When IrPt2Cu [Pmmm, No. 47] is calculated with optB88-vdW, the lowest ω_opt(Γ) (< 0 if imaginary) is 90.24 cm^-1. We ran hybrid DFT (HSE06) on PdAuIn [Imma, No. 74] and found that its lowest ω_opt(Γ) (< 0 if imaginary) is 30.00 cm^-1. When SnTe2 [P-3m1, No. 164] is calculated with DFT (LDA), the lowest ω_opt(Γ) (< 0 if imaginary) is 106.7 cm^-1. When stannite Cu2CdSiTe4 is calculated with DFT (PBEsol), the lowest ω_opt(Γ) (< 0 if imaginary) is 41.57 cm^-1, the κ_l,avg (300 K) is 5.633 W/(m·K), the basal-plane (⊥ c) lattice thermal conductivity at T = 300 K is 5.931 W/(m·K), the c-axis component of the lattice thermal conductivity tensor at 300 K is 5.036 W/(m·K) and the direction-averaged lattice contribution to the thermal conductivity at 300 K with every element isotopically pure is 5.753 W/(m·K). We ran DFT (PBEsol) on AuAs3O8 [C2/m] and found that its lowest ω_opt(Γ) (< 0 if imaginary) is -84.31 cm^-1. When Ti2MoC [C2/m, No. 12] is calculated with hybrid DFT (HSE06), the lowest ω_opt(Γ) (< 0 if imaginary) is 136.7 cm^-1. We ran DFT (PBEsol) on Fe2Al3Ga [C2, No. 5] ((001)-plane biaxial strain: +1%, cell clamped out of plane) and found that its lowest ω_opt(Γ) (< 0 if imaginary) is 106.6 cm^-1. When Hf2V3Cu [R-3m] is calculated with MACE-MPA-0 (machine-learned potential), the lowest ω_opt(Γ) (< 0 if imaginary) is 65.67 cm^-1.